Computed values

At the HSE06+TS (on r²SCAN+rVV10's structures) level, NiZnP2S6 (No. 4) (scheme: MBD-FI, parts: layers) shows a HSE06 exfoliation energy E_exf with TS dispersion correction of 18.9 meV/Å^2. At the HSE06+TS (on r²SCAN+rVV10's structures) level, PbSbTeSeI (No. 150) (scheme: MBD-FI, parts: layers) shows a HSE06 exfoliation energy E_exf with TS dispersion correction of 11.2 meV/Å^2. According to HSE06+TS (on r²SCAN+rVV10's structures), MnI2 (P-3m1) (scheme: MBD-FI, parts: layers) has a HSE06 exfoliation energy E_exf with TS dispersion correction of 14.4 meV/Å^2. According to HSE06+TS (on r²SCAN+rVV10's structures), Cs5H4 (P-3m1) (scheme: MBD-FI, parts: layers) (remark: unreliable with an alkali metal) has a HSE06 exfoliation energy E_exf with TS dispersion correction of 91.4 meV/Å^2. At the HSE06+TS (on r²SCAN+rVV10's structures) level, SnNaP (No. 160) (scheme: MBD-FI, parts: layers) (remark: unreliable with an alkali metal) shows a HSE06 exfoliation energy E_exf with TS dispersion correction of 102.9 meV/Å^2. According to HSE06+TS (on r²SCAN+rVV10's structures), Ba2Y2Bi3 (R-3m) (scheme: MBD-FI, parts: layers) has a HSE06 exfoliation energy E_exf with TS dispersion correction of 76.9 meV/Å^2.